First-principles data

## beta-Si3N4 [#176], substitutional Nb impurity at the Si site, net charge +1 e
DFT (PBEsol) results
remark: its small supercell probably lowers the symmetry
distance from Nb to N (the 2 nearest N): 1.91 Å
stretching force constant between Nb and N (the 2 nearest N): 21.4 eV/Å²
distance from Nb to N (the 3rd nearest N): 1.91 Å
stretching force constant between Nb and N (the 3rd nearest N): 20.2 eV/Å²
distance from Nb to N (the 4th nearest N): 1.93 Å
stretching force constant between Nb and N (the 4th nearest N): 18.7 eV/Å²

## wurtzite GaN [#186], substitutional Nb impurity at the Ga site, net charge +2 e
r2SCAN meta-GGA results
distance from Nb to N (the 4 nearest N): 1.95 Å
stretching force constant between Nb and N (the 4 nearest N): 16.3 eV/Å²